Simulation summary

trigonal Al2Mg2S2Se3 [P-3m1, No. 164] | PBEsol+D3 | theoretical minimum direct band gap 1.473 eV
Mg2La2Sb2P [I4/mmm] | HSE06 hybrid DFT | E_form -1.05 eV/atom